{"formula": "Ca2CdPb2Sr", "sg": "P-3m1, No. 164", "xc": "r²SCAN", "ΔE_f [eV atom⁻¹]": -0.59}
{"formula": "K2MgMnF6", "sg": "P4/mmm", "xc": "r²SCAN+U", "ΔE_f [eV atom⁻¹]": -3.31}